DFT results

According to vdW-DF3-opt1, Ga5Hf3 in Pmmm has a formation energy of -0.47 eV per atom.
At the BEEF-vdW level, CsHSn in Ama2 (remark: without LO-TO splitting) shows a highest zone-center phonon of 1443 cm⁻¹.
At the r2SCAN meta-GGA level, molybdenum monocarbide (MoC) in Cmcm (under 8 GPa pressure) shows a density of states within about 0.2 eV of the Fermi level of 0.458 states/eV per atom and a mean Fermi velocity of 6.222 10⁵ m/s.
At the BLYP level, manganese metasilicate (MnSiO3) in R-3 (with the lattice vectors of MnGeO3) shows a magnetic moment of 0.00 μB per atom.